Calculated properties

At the optB88-vdW//rev-vdW-DF2 level, the reaction Cu(hfac)2* → Cu(hfac)* + hfac* on Cu(111) (hfac: hexafluoroacetylacetonate) (remark: this method puts whole depositions too far uphill) shows a reaction energy (each species adsorbed separately) of 0.16 eV.
At the DFT (r2SCAN) level, an O atom (bonded to 1 In, 1 Ga and 2 Zn; 2.50 Å from the defect) at interstitial H (charge -1; as H on metal; nearest metals In at 1.8 Å, Zn at 2.1 Å, In at 2.8 Å, Ga at 3.1 Å and Zn at 3.3 Å) in amorphous InGaZnO4 (cooled at 270 K/ps) (remark: not checked against measurements; a learned potential made the glass; usually not the lowest form at this charge; includes a lasting rearrangement of the glass; without the cell's charged background, about 0.2 eV higher per unit of positive charge; with the core hole its sign may differ) shows an initial-state O 1s binding-energy shift (relative to its element's mean in the defect-free film) of 0.31 eV and an initial-state O 1s binding-energy shift (relative to the same atom without the defect) of -0.05 eV.
According to RPBE//r²SCAN+rVV10, the reaction SiH2Cl2(g) → SiH2Cl* + Cl* (dissociative adsorption) at the two atoms of one dimer (bare Si and bare Si) on otherwise H-covered Si0.25Ge0.75(001)-2×1 (2.51 nm² cell) (remark: r2SCAN+rVV10 missed its lab check on barriers; one random arrangement of the alloy) has an activation barrier (from the adsorbed state) of -0.11 eV, a transition-state energy (relative to the separated reactants) of 0.23 eV, a reverse barrier of 1.84 eV and an overall barrier (largest rise from any state to a later one) of 0.34 eV.
At the ωB97X-D3(BJ) level, the reactant complex of the gas-phase reaction MoH2Cp2 + SiCl(OSiH3)3 → MoH2CpCl + Si(OSiH3)3(cyclo[CHCHCHCHCH]) (singlet; second reactant: a molecular model of a chloride; surface modeled: silica) shows an entropy at 298 K and 1 bar relative to the separated reactants of -195.2 J/(mol K) and a total Hirshfeld charge on the first reactant's atoms of 0.06 e.
At the r²SCAN+rVV10 level, one Nb adatom on free-standing graphene with a ring vacancy, i.e. six atoms of one hexagon missing (remark: not checked against measurements; the atom falls into the opening, which then holds it; leaving the opening costs more) shows a barrier to pass through the sheet from where it lands of 0.00 eV.
At the B2GP-PLYP-D3(BJ)//ωB97X-D3(BJ) level, the gas-phase dissociative ionization e⁻ + ZnMe(nPr) → Zn(nPr)⁺ + CH3 + 2 e⁻ (remark: not checked against measurements) shows a thermochemical threshold energy at 0 K of 9.80 eV.
According to r²SCAN+rVV10, a vacuum-separated ZrO2 (100) slab containing 6 cation layers and constructed from the monoclinic structure (space group P21/c) (2 H2O(ads) per side per cell, cell area 28 Å²) (remark: not checked against measurements; sensitive to the arrangement of H; the k-mesh can miss a band edge) has an ionisation energy (mean of both faces) of 6.81 eV, an electron affinity (mean of both faces) of 2.53 eV and a calculated band gap (counting any surface states) of 4.29 eV.
According to B3LYP-D4/C-PCM, the first transition state in the aqueous cleavage of the Hf-O bond of Hf(OH)3-OZr(OH)3 (a cluster model of doped or mixed HfO2) by HF with H3O⁺ (3 further explicit waters, etchant at 1 mol/L, its parts already together, a path on which the metal first binds the new group; at this point: Hf-F forms) has a Hf-O distance (bond to the leaving group) of 1.957 Å, a magnitude of the imaginary frequency of 146 cm-1, a Hf-F distance (forming bond) of 2.902 Å and an angle between the forming bond and the bond to the leaving group of 84 degrees.
According to r²SCAN on HSE06 geometries, a vacancy of Al next to a vacancy of O in θ-Al2O3 (C2/m) (charge 0, spin 1/2, on the Al site with 4 O at a mean 1.77 Å and the O site with 3 Al at a mean 1.83 Å, about Cs symmetry, nucleus: Al with 6 O at 1.85 to 2.04 Å, 1.89 Å from the atom with the most spin, mean of 2 alike) (remark: the isotropic part lacks core polarization) has an isotropic ²⁷Al hyperfine coupling a of -24.8 MHz and an axial ²⁷Al hyperfine coupling b (A∥ = a + 2b) of 1.06 MHz.
According to ωB97M-V/SMD//B3LYP-D4, the aqueous cleavage of the Si-Cl bond of Si(OSiH3)(OH)2-Cl (a cluster model of SiO2 with leftover Cl) by water (model with 3 extra explicit waters, reacting directly in pure water without forming an adduct) (remark: this method missed its lab check; the change with temperature is unreliable) has a Gibbs energy barrier at 80 °C (largest rise from the reactants or any minimum reached first) of 48.0 kJ/mol, a log10 of the Eyring rate per bond in s⁻¹ (80 °C, in pure water) of 5.8, a Gibbs energy barrier at 160 °C (largest rise from the reactants or any minimum reached first) of 60.3 kJ/mol and a log10 of the Eyring rate per bond in s⁻¹ (160 °C, in pure water) of 5.7.
According to scalar-relativistic PBE0, an isolated pair of neutral N and I atoms (lowest electronic state found, head-on collision, by centre-of-mass energy) (remark: not checked against measurements) has a distance of closest approach (at 1 eV) of 1.556 Å, a distance of closest approach (at 3 eV) of 1.486 Å, a distance of closest approach (at 10 eV) of 1.345 Å, a distance of closest approach (at 30 eV) of 1.163 Å, a distance of closest approach (at 100 eV) of 0.921 Å and a distance of closest approach (at 300 eV) of 0.676 Å.
At the transition-state theory on HSE06-D3(BJ)//r²SCAN+rVV10 level, the reaction O-H* + MoO2Cl2 → O-MoO2Cl* + HCl (first ligand exchange) on AlN(10-10), with one OH on each top Al and one H on each top N (0.93 nm² cell) (remark: r2SCAN+rVV10 missed its lab check on barriers; the products lie above the transition state) shows a log10 of the rate constant of crossing the barrier in s⁻¹ (from the adsorbed state, 100 °C) of 1.4, a log10 of the rate constant of crossing the barrier in s⁻¹ (from the adsorbed state, 200 °C) of 3.9, a log10 of the rate constant of crossing the barrier in s⁻¹ (from the adsorbed state, 300 °C) of 5.5 and a log10 of the rate constant of crossing the barrier in s⁻¹ (from the adsorbed state, 400 °C) of 6.6.
According to rev-vdW-DF2//ωB97M-V, the gas-phase reaction SiClI3 → SiClI + I2 (remark: the same calculation in ωB97M-V missed its lab check on main-group barriers) has an activation enthalpy at 298 K (one step) of 252.7 kJ/mol.
At the DFT (r2SCAN) level, W_Co-V_Co in fluorite-type cobalt disilicide (Fm-3m) (in the most stable geometry along its diffusion pathway) (remark: not checked against measurements) shows a relaxation volume of 6.7 Å³.
According to HSE06 ΔSCF on r²SCAN+rVV10 geometries, a Mo atom (bonded to O and 4 Cl) of gaseous tetrachlorooxomolybdenum (MoOCl4) (free molecule) (remark: its lab check passed, but lacked some of these elements; its calibration, in a metal, may not carry over; functionals disagree widely; less sure for a transition metal in a compound) has a core-level Mo 3d5/2 binding energy (from the vacuum level, calibrated to one measured line) of 240.79 eV.
According to RPBE-D3//r²SCAN+rVV10, Zr(NMe2)4 adsorbed on bare rutile SnO2(110) (coverage 0.78 per nm², intact) (remark: not checked against measurements; its spin isn't that in which it was relaxed; the gap nearly closes, so it's sensitive to the cell and method; depends on the slab's thickness) has an adsorption energy (negative if bound) of -3.38 eV.
According to PBE0-D3(BJ)//ωB97X-D3(BJ), the gas-phase ligand exchange Ir(acac)(cod) + BH3 → IrH(cod) + BH2OC(CH3)(CHC(CH3)(O)) (acac: acetylacetonate, cod: 1,5-cyclooctadiene) (remark: not checked against measurements) has a reaction enthalpy at 298 K of 8.2 kJ/mol.
At the r²SCAN-D4//ωB97X-D3(BJ) level, the gas-phase reaction e + Ir(CO)(PH3) → PH3⁺ + Ir(CO) + 2e (remark: not checked against measurements) shows a thermochemical threshold energy at 0 K of 11.52 eV.
At the r²SCAN+rVV10//rev-vdW-DF2 level, atomic chlorine adsorbed on the Si-terminated (112) surface of tetragonal MoSi2 with 16.9 preadsorbed silicon atoms per nm² (slab area 1.24 × 10⁻¹⁴ cm² per cell) (remark: the same calculation in rev-vdW-DF2 missed its lab check on clean surfaces; the surface itself rearranges; the layer rearranges into a lower form than its reference; the layer has a lower arrangement that the search missed) shows an adsorption energy (negative if bound) of -3.97 eV and a change in adsorption energy from the clean surface (positive if weaker) of -0.09 eV.
At the optB88-vdW//rev-vdW-DF2 level, the (100) surface of platinum dialuminide (Fm-3m) (outer planes as cut: Pt/Al2/Pt/Al2 at depths of 0.0/1.5/3.0/4.4 Å) (remark: not checked against measurements) shows a work function of 4.70 eV.
At the PBE0-D3(BJ)//ωB97X-D3(BJ) level, the gas-phase oxidative addition Ir(MeCp) + CH3OH → IrH(CH3O)(MeCp) (remark: the same calculation in ωB97M-V missed its lab check on activation energies; strong spin-orbit coupling is left out) shows an activation enthalpy at 298 K (from separated reactants, singlet path) of -70.5 kJ/mol.
According to PBE0-D3(BJ)/SMD//B3LYP-D4, the rupture of the silicon–silicon bond in a SiH(SiH3)2-SiH3 cluster representing silicon by two molecules of HF in aqueous medium (3 additional explicit water molecules, 1 M preassociated etchant, associative pathway) (remark: this method missed its lab check) has a Gibbs energy of the reactant complex relative to the separated reactants (25 °C) of 31.1 kJ/mol, a Gibbs energy of the first transition state relative to the separated reactants (Si-F forms and 2 H transfers, 25 °C) of 120.7 kJ/mol, a Gibbs energy of the intermediate relative to the separated reactants (adduct, 25 °C) of 103.7 kJ/mol, a Gibbs energy of the second transition state relative to the separated reactants (Si-Si breaks and H transfer, 25 °C) of 139.8 kJ/mol and a Gibbs energy of the product complex relative to the separated reactants (25 °C) of -6.3 kJ/mol.
According to LDA on rescaled PBEsol geometries, the (100) surface of elemental lead (Fm-3m) (non-reconstructed) (remark: not checked against measurements) has a surface energy of 0.49 J/m². Experimentally, Pb (Fm-3m) has a mean surface energy of 0.56 J/m² (generally measured just below melting point).
At the ωB97M-V//ωB97X-D3(BJ) level, the gas-phase dissociation HfF(NMe2)2⁺ → HfF(NMe2)⁺ + NMe2 (remark: not checked against measurements) shows a dissociation energy at 0 K of 4.36 eV.